Simulation summary

At the PET-OMat-S (machine-learned potential) level, CsCl-type TiRu (under uniaxial strain of +2.4% in the [110] direction) shows a lowest optical phonon at the zone centre (negative if imaginary) of 198.6 cm⁻¹. According to r²SCAN, HfTaNb₂N₄ in P3m1, no. 156 (P3m1 configuration, 10% heteroatomic pairs) has a volume of 10.9 Å³/atom. At the PBE0@PBE level, ordered W₀.₅Mo₀.₅S₀.₂₅Se₁.₇₅ in P3m1, no. 156 shows a calculated smallest direct gap of 2.542 eV. According to LDA, HgCu₄S₃Se₂ in Cm, no. 8 has a volume of 18.9 Å³/atom. According to LDA, ordered Si₀.₂₅Ge₀.₇₅ in P4̄m2, no. 115 has an energy of formation of 0.01 eV/atom. According to MACE-MPA-0 (machine-learned potential), NbWMo₆ in Pmmm, no. 47 (under uniaxial strain of +2.4% in the [100] direction) has an energy relative to the unstrained cell of 12.10 meV/atom and a uniaxial stress, positive in tension of 9.931 GPa. At the r²SCAN level, Ga2AlAs2Sb in P3m1 shows a volume of 24.8 Å³/atom. At the rev-vdW-DF2 level, NiTiCl₆ in R3, no. 146 (-1.5% biaxial strain parallel to (0001)) shows a largest spin moment on one atom of 1.381 μB, an energy relative to the unstrained cell of 2.843 meV/atom and a mean in-plane stress, positive in tension of -1.058 GPa.